{"formula": "MoSi2(001) [I4/mmm]/La2O3(110) [Ia-3]", "xc": "r²SCAN+rVV10 with HSE06 band edges", "remark": "this method failed a lab check: a barrier's change between two metals on one substrate", "electron barrier [eV]": 1.79, "hole barrier [eV]": 3.12}
{"formula": "Sb(0001)/tetragonal zirconia-structured HfO2(101)", "xc": "r²SCAN+rVV10 with HSE06 band edges", "electron barrier [eV]": 2.62}
{"formula": "Sn on AlP(001)", "xc": "r²SCAN with HSE06 band edges", "remark": "this method failed a lab check: a barrier's change between two contacts on one III–V crystal; this method failed a lab check: a barrier's change between two nitrides or other such compounds on Si or Ge", "electron barrier [eV]": 0.562, "hole barrier [eV]": 1.70}
{"formula": "SrHg(110) [Pm-3m]/MgAl2Se4(0001) [R-3m]", "xc": "r²SCAN+rVV10 with HSE06 band edges", "remark": "this method failed a lab check: a barrier's change between two metals on one substrate", "electron barrier [eV]": -0.179, "hole barrier [eV]": 2.14}
{"formula": "Pt(110) [Fm-3m]/HfSiO4(101) [I4_1/amd], lattice match 2", "xc": "r²SCAN+rVV10 with HSE06 band edges", "remark": "this method failed a lab check: a barrier's change between two metals on one substrate", "electron barrier [eV]": 4.45, "hole barrier [eV]": 2.84}
{"formula": "Al(111)/LiF(001)", "xc": "r²SCAN+rVV10 with HSE06 band edges", "electron barrier [eV]": 5.05}
{"formula": "Nb2GaC(0001) [P6_3/mmc]/HfO2(010) [Pbca]", "xc": "r²SCAN+rVV10 with HSE06 band edges", "remark": "this method failed a lab check: a barrier's change between two metals on one substrate", "electron barrier [eV]": 0.907, "hole barrier [eV]": 5.10}
{"formula": "single-layer GaSe/CoSi2(110) interface", "xc": "r²SCAN+rVV10 with HSE06 band edges", "remark": "this method failed a lab check: a barrier's change between two contacts, against spectra", "electron barrier [eV]": 0.992, "hole barrier [eV]": 2.00}